Simulation summary

We ran r2SCAN ΔSCF on r2SCAN+rVV10 geometries on a surface O atom (bonded to H and 3 Y; 0.7 Å below the adsorbate-free surface's top heavy atom) beside reacted hexafluoroacetylacetone (enol) (split into C5HF6O2 (on Y) and H (on O)) on Y₂O₃(111) (bixbyite, fluorinated, bridging F at 3.1 nm⁻²) (areal coverage of 0.52 per square nanometer) (remark: its lab check passed, but had no case like this; other products may be lower) and found that its core-level O 1s binding energy (from the vacuum level of the adsorbate-free surface, calibrated to one measured line) is 536.51 eV, its core-level O 1s binding-energy shift (relative to the substrate's own line) is 2.54 eV, its initial-state part of the O 1s shift (relative to the substrate's own line) is 1.35 eV and its final-state (screening) part of the O 1s shift (relative to the substrate's own line) is 1.19 eV.